Simulation summary

Compound, Symmetry, Theory, Remark, Energy relative to the P-4m2 order with 33% unlike pairs [meV/atom]
ordered HgSe₀.₅Te₀.₅, I2₁2₁2₁, sX-LDA, doubtful: it includes the strain energy of another functional's geometry, -1.557